Calculated properties

Calculations on ordered ZrNb1.5Ta0.5Ge2 (space group Pm, No. 6) with LAK (remark: doubtful: it includes the strain energy of another functional's geometry) yield an energy of mixing from Zr5TaGe4 and Nb5TaGe4 in the P4/m structure of -12.93 meV/atom.